HSE06 ΔSCF run on m-HfO2(001) on a-SiO2, Hf atom (bonded to 6 O at 2.04 to 2.17 Å; 2.2 Å from the defect's centre; 6.2 Å into the monoclinic HfO2 from the other interface) at an O vacancy (charge +1; spin moment 1 μB; 5.9 Å into the monoclinic HfO2 from the interface) in a stack (remark: atoms' shifts narrowly missed their lab check; one small model of the interface; the mean of any spin-split line; includes a move of the unpaired electrons, which photoemission may not show; the frozen core made Hf's shifts 21% too large in test molecules) finished: ΔBE of Hf 4f (reference: mean line inside monoclinic HfO2, defect absent) = 0.04 eV